{"formula": "non-crystalline HfO2 carrying 6.7 fluorine atoms per nm² of surface", "case": "Si atom (bonded to 4 Cl) of intact adsorbed SiCl4, coverage 0.84 per nm²", "xc": "HSE06 ΔSCF on r²SCAN+rVV10 geometries", "remark": "not checked against measurements; one small patch, and a learned potential made the glass; the surface is metastable, as it has a lower form; at best metastable, as a reacted form is lower", "Si 2p3/2 binding energy shift relative to Si bonded to 4 Cl in gas-phase SiCl4 [eV]": -0.11}